Calculated properties

crystal  space group  system  theory  remark  result
Ag3Te2  P2  Li substituting for Ag (10-fold site), 1 in 18  r2SCAN+rVV10  -  mean density of states in a window of roughly ±0.4 eV centred on EF 0.470 states/eV per atom
Ti5MoMn6  -  (001) slab, around 12 Å thick, {110} surface in the parent cubic setting  r2SCAN  doubtful  computed Eg 0.00 eV
BaLa3  R-3m  -  r2SCAN+SOC  -  computed Eg 0.00 eV
GdFeSi  P4/nmm  neutral Si monovacancy (V_Si), 24-atom simulation cell, with respect to the elemental phases  PBEsol  doubtful  formation energy E_f 4.22 eV